Calculated properties

* amorphous InGaZnO<sub>4</sub> surface at a coverage of 6.9 OH per nm², surface Ga atom (bonded to 5 O; 4.4 Å below the adsorbate-free surface's top heavy atom) beside intact adsorbed TiCl4, coverage 0.86 per nm²: r2SCAN+rVV10 (remark: one small patch, and a learned potential made the glass; the surface is metastable, as it has a lower form; a bond of the surface opens) shortest Ga–O bond length 1.85 Å, longest Ga–O bond length 2.06 Å